First-principles data

[r²SCAN on HSE06 geometries] alpha-Al2O3 (space group R-3c), Cu on Al's site, charge +1, spin 1/2, about C1 symmetry, nucleus: O with 3 Al at 1.87 to 1.99 Å and 1 Cu at 1.96 Å, 1.96 Å from the atom with the most spin (remark: in a test radical the isotropic part was over 25% off the all-electron value): ¹⁷O Fermi contact term = -37.8 MHz, anisotropic part b of the ¹⁷O hyperfine interaction (A∥ = a_iso + 2b) = -20.8 MHz
[PBEsol on HSE06 geometries] beta-gallium sesquioxide (space group C2/m), substitutional C on the O site (C_O), charge +1, spin 1/2, on the O site with 3 Ga at a mean 1.87 Å, about Cs symmetry, nucleus: O with 3 Ga at 1.84 to 1.96 Å, 3.2 Å from the atom with the most spin, mean of 2 alike (remark: this charge is never the stable one): ¹⁷O Fermi contact term = -4.13 MHz, anisotropic part b of the ¹⁷O hyperfine interaction (A∥ = a_iso + 2b) = -5.39 MHz, electric quadrupole interaction constant eQV_zz/h of O-17 = 5.23 MHz, spin-up minus spin-down electron count in the atom's Voronoi cell = 0.032 electrons
[PBEsol on HSE06 geometries] α-quartz silicon(IV) oxide, interstitial F atom next to an interstitial F atom (F_i–F_i), charge -1, spin 1/2, about C1 symmetry, nucleus: O with 2 Si at 1.61 to 1.62 Å, 2.61 Å from the atom with the most spin (remark: this charge is never the stable one; HSE06, which gave the structure, may spread the hole too far): ¹⁷O Fermi contact term = -8.86 MHz, anisotropic part b of the ¹⁷O hyperfine interaction (A∥ = a_iso + 2b) = -5.37 MHz, electric quadrupole interaction constant eQV_zz/h of O-17 = -5.12 MHz, spin-up minus spin-down electron count in the atom's Voronoi cell = 0.032 electrons
[PBEsol on HSE06 geometries] monoclinic zirconium(IV) oxide, O self-interstitial next to an O self-interstitial (O_i–O_i), charge +1, spin 1/2, about C1 symmetry, nucleus: O with 3 Zr at 2.06 to 2.14 Å and 1 O at 2.28 Å, 2.28 Å from the atom with the most spin: ¹⁷O Fermi contact term = -17.4 MHz, anisotropic part b of the ¹⁷O hyperfine interaction (A∥ = a_iso + 2b) = -19.4 MHz, electric quadrupole interaction constant eQV_zz/h of O-17 = 1.14 MHz, spin-up minus spin-down electron count in the atom's Voronoi cell = 0.121 electrons
[HSE06] InGaZnO4 (space group P2/m), Rh on Ga's site, Ga and Zn ordered in rows, charge +1, spin 1/2, about Cs symmetry, nucleus: O with 1 Rh at 1.99 Å and 3 In at 2.22 to 2.28 Å, 1.99 Å from the atom with the most spin: ¹⁷O Fermi contact term = -1.34 MHz, anisotropic part b of the ¹⁷O hyperfine interaction (A∥ = a_iso + 2b) = -1.91 MHz, electric quadrupole interaction constant eQV_zz/h of O-17 = -4.52 MHz, asymmetry parameter of the electric-field-gradient (EFG) tensor = 0.07, spin-up minus spin-down electron count in the atom's Voronoi cell = 0.001 electrons, l = 1 component of the spin population in the atom's PAW sphere = -0.001 electrons
[PBEsol on HSE06 geometries] monoclinic HfO2 (space group P21/c), interstitial Mo, charge +2, spin 1, about Ci symmetry, nucleus: O with 4 Hf at 2.16 to 2.30 Å, 3.12 Å from the atom with the most spin, mean of 2 alike (remark: the ground state is unsure): ¹⁷O Fermi contact term = -3.31 MHz, anisotropic part b of the ¹⁷O hyperfine interaction (A∥ = a_iso + 2b) = -1.72 MHz, electric quadrupole interaction constant eQV_zz/h of O-17 = -0.70 MHz, spin-up minus spin-down electron count in the atom's Voronoi cell = 0.027 electrons
[HSE06] zincite (zinc monoxide), substitutional Co on the Zn site (Co_Zn), charge +1, spin 2, about Cs symmetry, nucleus: O with 4 Zn at 1.96 to 2.00 Å, 3.2 Å from the atom with the most spin: ¹⁷O Fermi contact term = 0.68 MHz, anisotropic part b of the ¹⁷O hyperfine interaction (A∥ = a_iso + 2b) = -0.22 MHz, electric quadrupole interaction constant eQV_zz/h of O-17 = 0.22 MHz, asymmetry parameter of the electric-field-gradient (EFG) tensor = 0.62, spin-up minus spin-down electron count in the atom's Voronoi cell = -0.001 electrons, l = 1 component of the spin population in the atom's PAW sphere = -0.001 electrons
[r²SCAN on HSE06 geometries] 3C-carborundum, vacant C site next to substitutional O on the C site (Va_C–O_C), 3C polytype, charge +1, spin 1/2, about Cs symmetry, nucleus: O with 3 Si at 1.84 to 1.85 Å, part of the defect, 3.72 Å from the atom with the most spin (remark: in a test radical the isotropic part was over 25% off the all-electron value): ¹⁷O Fermi contact term = 4.85 MHz, anisotropic part b of the ¹⁷O hyperfine interaction (A∥ = a_iso + 2b) = 0.27 MHz
[r²SCAN on HSE06 geometries] bixbyite yttrium sesquioxide, substitutional F on the O site (F_O), charge 0, spin 1/2, about C1 symmetry, nucleus: O with 4 Y at 2.22 to 2.29 Å, 2.22 Å from the atom with the most spin (remark: this charge is never the stable one; in a test radical the isotropic part was over 25% off the all-electron value): ¹⁷O Fermi contact term = -14.6 MHz, anisotropic part b of the ¹⁷O hyperfine interaction (A∥ = a_iso + 2b) = -3.21 MHz
[HSE06] hafnium zirconate (space group Pc), substitutional Cu on the Hf site (Cu_Hf), polar orthorhombic phase, Hf and Zr in alternate (001) planes, charge +2, spin 3/2, about C1 symmetry, nucleus: O with 2 Hf at 2.08 to 2.16 Å, 1 Zr at 2.24 Å and 1 O at 2.31 Å, 5.03 Å from the atom with the most spin (remark: a lower, rearranged state exists): ¹⁷O Fermi contact term = -16.6 MHz, anisotropic part b of the ¹⁷O hyperfine interaction (A∥ = a_iso + 2b) = -14.9 MHz, electric quadrupole interaction constant eQV_zz/h of O-17 = -3.16 MHz, asymmetry parameter of the electric-field-gradient (EFG) tensor = 0.19, spin-up minus spin-down electron count in the atom's Voronoi cell = 0.265 electrons, s-projected spin magnetization within the atom's PAW sphere = 0.008 electrons
[r²SCAN on HSE06 geometries] hexagonal lanthanum sesquioxide, O self-interstitial (O_i), charge +1, spin 1/2, about Ci symmetry, nucleus: O with 1 O at 1.32 Å and 3 La at 2.55 to 2.60 Å, part of the defect and with the most spin, mean of 2 alike (remark: this charge is never the stable one; in a test radical the isotropic part was over 25% off the all-electron value): ¹⁷O Fermi contact term = -51.3 MHz, anisotropic part b of the ¹⁷O hyperfine interaction (A∥ = a_iso + 2b) = -67.0 MHz
[HSE06] sinoite (disilicon dinitride oxide), O-on-N antisite (O_N), charge -2, spin 1/2, about C1 symmetry, nucleus: O with 3 Si at 1.75 to 1.88 Å, part of the defect, 1.78 Å from the atom with the most spin (remark: this charge is never the stable one): ¹⁷O Fermi contact term = -4.58 MHz, anisotropic part b of the ¹⁷O hyperfine interaction (A∥ = a_iso + 2b) = -9.71 MHz, electric quadrupole interaction constant eQV_zz/h of O-17 = -2.14 MHz, asymmetry parameter of the electric-field-gradient (EFG) tensor = 0.77, spin-up minus spin-down electron count in the atom's Voronoi cell = 0.059 electrons, s-projected spin magnetization within the atom's PAW sphere = 0.001 electrons
[r²SCAN on HSE06 geometries] bixbyite diindium trioxide (space group Ia-3), vacant O site next to a vacant In site (Va_O–Va_In), charge 0, spin 1/2, on the In site with 6 O at a mean 2.19 Å, about C1 symmetry, nucleus: O with 4 In at 2.18 to 2.24 Å, 2.66 Å from the atom with the most spin (remark: this charge is never the stable one; in a test radical the isotropic part was over 25% off the all-electron value): ¹⁷O Fermi contact term = -15.7 MHz, anisotropic part b of the ¹⁷O hyperfine interaction (A∥ = a_iso + 2b) = -14.7 MHz
[HSE06] anatase TiO2 (space group I41/amd), Al on Ti's site, charge 0, spin 1/2, about Cs symmetry, nucleus: O with 1 Al at 1.94 Å and 2 Ti at 2.07 to 2.28 Å, with the most spin (remark: a lower, rearranged state exists): ¹⁷O Fermi contact term = -50.7 MHz, anisotropic part b of the ¹⁷O hyperfine interaction (A∥ = a_iso + 2b) = -129 MHz, electric quadrupole interaction constant eQV_zz/h of O-17 = -14.4 MHz, asymmetry parameter of the electric-field-gradient (EFG) tensor = 0.21, spin-up minus spin-down electron count in the atom's Voronoi cell = 0.879 electrons, s-projected spin magnetization within the atom's PAW sphere = 0.013 electrons
[HSE06] rutile germanium(IV) oxide (space group P42/mnm), substitutional Cu on the Ge site (Cu_Ge), charge -1, spin 1, about D2h symmetry, nucleus: O with 2 Ge at 1.84 to 1.86 Å and 1 Cu at 1.94 Å, 1.94 Å from the atom with the most spin, mean of 4 alike: ¹⁷O Fermi contact term = -33.4 MHz, anisotropic part b of the ¹⁷O hyperfine interaction (A∥ = a_iso + 2b) = -12.4 MHz, electric quadrupole interaction constant eQV_zz/h of O-17 = 8.32 MHz, asymmetry parameter of the electric-field-gradient (EFG) tensor = 0.33, spin-up minus spin-down electron count in the atom's Voronoi cell = 0.135 electrons, s-projected spin magnetization within the atom's PAW sphere = 0.009 electrons
[DD-PBE0 on HSE06 geometries] hafnon (hafnium(IV) silicate), substitutional P on the Si site (P_Si), charge -2, spin 1/2, about C1 symmetry, nucleus: O with 1 Si at 1.66 Å and 2 Hf at 2.06 to 2.30 Å, 2.88 Å from the atom with the most spin (remark: this charge is never the stable one): ¹⁷O Fermi contact term = -13.7 MHz, anisotropic part b of the ¹⁷O hyperfine interaction (A∥ = a_iso + 2b) = -2.02 MHz, electric quadrupole interaction constant eQV_zz/h of O-17 = 3.24 MHz, spin-up minus spin-down electron count in the atom's Voronoi cell = 0.016 electrons
[DD-PBE0 on HSE06 geometries] ZrSiO4 (space group I41/amd), vacancy of Zr, charge +1, spin 1/2, about C1 symmetry, nucleus: O with 1 Si at 1.60 Å and 2 Zr at 2.15 to 2.30 Å, 2.76 Å from the atom with the most spin (remark: the state is in doubt): ¹⁷O Fermi contact term = -1.23 MHz, anisotropic part b of the ¹⁷O hyperfine interaction (A∥ = a_iso + 2b) = -4.18 MHz, electric quadrupole interaction constant eQV_zz/h of O-17 = -2.81 MHz, spin-up minus spin-down electron count in the atom's Voronoi cell = 0.021 electrons